Computed values

r²SCAN+rVV10 gives HfCl4 adsorbed on bare θ-TaN(0001), ending in Ta (intact molecule, surface coverage 1.12 nm^-2) (remark: partly dissociated, with a bond stretched by over 18%; the surface is metastable, as it has a lower form; at best metastable, as a reacted form is lower in r2SCAN+rVV10) a shortest bond from adsorbate Hf to surface Ta of 2.83 Å, a shortest bond from adsorbate Cl to surface Ta of 2.56 Å and a largest change in Hf-Cl bond length on adsorption of 0.528 Å.